Simulation summary

rev-vdW-DF2 gives the band of the antisymmetric deformation of CH3 bonded to three Mo (the higher in wavenumber of 2 such; one mode per cell) at the reacting site after the step InMe3 → InMe2* + Me* on clean Mo(110) surface (A_cell = 1.1 nm²) (remark: not checked against measurements; the product may have lower forms) an integrated IR absorption intensity per cell, polarised along the surface normal of 0.3 km/mol. hybrid DFT (HSE06) gives a complex of Si at the Hf position and W at the Hf position (Si_Hf–W_Hf) in baddeleyite-type hafnium(IV) oxide (overall spin moment 0 μB when the defect charge is +2, 1 μB when it is +1) (remark: such values missed their lab check) an emission FWHM at 0 K for electron capture in charge state +2 of 0.55 eV.